[LAK on r2SCAN geometries] amorphous In-Ga-Zn-O (In:Ga:Zn = 1:3:2), In atom (neighbours O at 2.08, 2.13, 2.18, 2.20 and 2.22 Å; nearest metal Zn at 3.04 Å; 3.1 Å from the defect) at interstitial H (charge 0; as H on metal; nearest metals In at 2.2 Å, Ga at 2.7 Å, Ga at 2.9 Å, Zn at 3.0 Å and Zn at 3.0 Å) (remark: a learned potential made the glass; the isotropic part lacks core polarization; this form is never the stable one in HSE06): isotropic hyperfine interaction with the indium-115 nucleus = -24.9 MHz, smallest-magnitude principal value of the ¹¹⁵In hyperfine tensor = -24.2 MHz, middle eigenvalue of the In-115 hyperfine matrix (ordered by magnitude) = -24.5 MHz, principal hyperfine parameter Aii of ¹¹⁵In (largest in magnitude) = -25.9 MHz
[r2SCAN] amorphous InGaZnO4 (cooled at 3 K/ps), In atom (neighbours O at 2.06, 2.11, 2.13, 2.20, 2.26 and 2.39 Å; nearest metal In at 3.07 Å; 5.12 Å from the defect) at an O vacancy (charge +1; the missing O was bonded to 1 In, 1 Ga and 2 Zn; nearest metals Ga at 1.8 Å, Zn at 2.1 Å, Zn at 2.5 Å, In at 2.6 Å and Ga at 3.5 Å) (remark: not checked against measurements; a learned potential made the glass; it may ionize in a larger cell; this method's Ga and In couplings were 30 to 70% too small in two measured radicals; the isotropic part lacks core polarization; this form is never the stable one in HSE06): isotropic hyperfine interaction with the indium-115 nucleus = 98.0 MHz, smallest-magnitude principal value of the ¹¹⁵In hyperfine tensor = 96.0 MHz, middle eigenvalue of the In-115 hyperfine matrix (ordered by magnitude) = 96.0 MHz, principal hyperfine parameter Aii of ¹¹⁵In (largest in magnitude) = 102 MHz
[r2SCAN] amorphous In-Ga-Zn-O (In:Ga:Zn = 4:2:3), In atom (neighbours O at 2.04, 2.05, 2.07 and 2.08 Å; nearest metal Ga at 3.27 Å; 4.55 Å from the defect) at an O vacancy (charge +1; the missing O was bonded to 1 In, 1 Ga and 2 Zn; nearest metals Ga at 1.7 Å, Zn at 2.1 Å, Zn at 2.2 Å, In at 2.4 Å and Zn at 3.5 Å) (remark: not checked against measurements; a learned potential made the glass; this method's Ga and In couplings were 30 to 70% too small in two measured radicals; the isotropic part lacks core polarization; this form is never the stable one in HSE06): isotropic hyperfine interaction with the indium-115 nucleus = 104 MHz, smallest-magnitude principal value of the ¹¹⁵In hyperfine tensor = 101 MHz, middle eigenvalue of the In-115 hyperfine matrix (ordered by magnitude) = 102 MHz, principal hyperfine parameter Aii of ¹¹⁵In (largest in magnitude) = 110 MHz
[r2SCAN] indium zinc oxide (amorphous, 1 In per 3 Zn), In atom (neighbours O at 2.10, 2.10, 2.12, 2.21 and 2.27 Å; nearest metal Zn at 3.26 Å; 2.6 Å from the defect) at an O vacancy (charge +1; the missing O was bonded to 2 In and 2 Zn; nearest metals In at 1.8 Å, Zn at 2.3 Å, In at 2.6 Å, Zn at 3.2 Å and Zn at 3.3 Å) (remark: not checked against measurements; a learned potential made the glass; it may ionize in a larger cell; this method's Ga and In couplings were 30 to 70% too small in two measured radicals; the isotropic part lacks core polarization; this form is never the stable one in HSE06): isotropic hyperfine interaction with the indium-115 nucleus = 82.0 MHz, smallest-magnitude principal value of the ¹¹⁵In hyperfine tensor = 76.0 MHz, middle eigenvalue of the In-115 hyperfine matrix (ordered by magnitude) = 77.0 MHz, principal hyperfine parameter Aii of ¹¹⁵In (largest in magnitude) = 93.0 MHz
[r2SCAN] amorphous In-Ga-Zn-O (In:Ga:Zn = 2:3:1), In atom (neighbours O at 2.04, 2.12, 2.16 and 2.49 Å; nearest metal Ga at 3.09 Å; 1.72 Å from the defect) with the most spin in its sphere at an O vacancy (charge +1; the missing O was bonded to 2 In and 1 Ga; nearest metals In at 1.7 Å, Ga at 1.8 Å, In at 2.5 Å, Ga at 2.9 Å and Zn at 3.0 Å) (remark: not checked against measurements; a learned potential made the glass; this method's Ga and In couplings were 30 to 70% too small in two measured radicals; the isotropic part lacks core polarization; this form is never the stable one in HSE06): isotropic hyperfine interaction with the indium-115 nucleus = 2129 MHz, smallest-magnitude principal value of the ¹¹⁵In hyperfine tensor = 2066 MHz, middle eigenvalue of the In-115 hyperfine matrix (ordered by magnitude) = 2066 MHz, principal hyperfine parameter Aii of ¹¹⁵In (largest in magnitude) = 2253 MHz
[LAK on r2SCAN geometries] indium zinc oxide (amorphous, 1 In per 1 Zn), In atom (neighbours O at 2.05, 2.07, 2.11 and 2.20 Å; H at 2.07 Å; nearest metal Zn at 3.05 Å; 2.07 Å from the defect) at interstitial H (charge 0; as H on metal; nearest metals Zn at 1.7 Å, In at 2.1 Å, In at 2.4 Å, In at 3.0 Å and In at 3.3 Å) (remark: a learned potential made the glass; the structure isn't a minimum in HSE06; the isotropic part lacks core polarization; this form is never the stable one in HSE06): isotropic hyperfine interaction with the indium-115 nucleus = -111 MHz, smallest-magnitude principal value of the ¹¹⁵In hyperfine tensor = -93.0 MHz, middle eigenvalue of the In-115 hyperfine matrix (ordered by magnitude) = -119 MHz, principal hyperfine parameter Aii of ¹¹⁵In (largest in magnitude) = -122 MHz
[HSE06 on r2SCAN geometries] amorphous In-Ga-Zn-O (In:Ga:Zn = 3:2:1), In atom (neighbours O at 2.05, 2.13, 2.17, 2.26 and 2.29 Å; nearest metal Zn at 3.09 Å; 4.66 Å from the defect) at an O vacancy (charge +1; the missing O was bonded to 3 In and 1 Ga; nearest metals In at 1.9 Å, In at 2.3 Å, In at 2.5 Å, Ga at 2.8 Å and In at 3.8 Å) (remark: not checked against measurements; a learned potential made the glass; it may ionize in a larger cell; this method's Ga and In couplings were 30 to 70% too small in two measured radicals; the isotropic part lacks core polarization; this form is never the stable one in HSE06): isotropic hyperfine interaction with the indium-115 nucleus = 261 MHz, smallest-magnitude principal value of the ¹¹⁵In hyperfine tensor = 257 MHz, middle eigenvalue of the In-115 hyperfine matrix (ordered by magnitude) = 258 MHz, principal hyperfine parameter Aii of ¹¹⁵In (largest in magnitude) = 269 MHz
[HSE06 on r2SCAN geometries] indium gallium oxide (amorphous, 1 In per 1 Ga), In atom (neighbours O at 2.09, 2.11, 2.11, 2.19 and 2.34 Å; nearest metal In at 3.05 Å; 2.17 Å from the defect) at an O vacancy (charge +1; the missing O was bonded to 2 In and 1 Ga; nearest metals Ga at 2.0 Å, In at 2.1 Å, In at 2.2 Å, Ga at 3.7 Å and In at 3.7 Å) (remark: not checked against measurements; a learned potential made the glass; this method's Ga and In couplings were 30 to 70% too small in two measured radicals; the isotropic part lacks core polarization; this form is never the stable one in HSE06): isotropic hyperfine interaction with the indium-115 nucleus = 549 MHz, smallest-magnitude principal value of the ¹¹⁵In hyperfine tensor = 526 MHz, middle eigenvalue of the In-115 hyperfine matrix (ordered by magnitude) = 527 MHz, principal hyperfine parameter Aii of ¹¹⁵In (largest in magnitude) = 593 MHz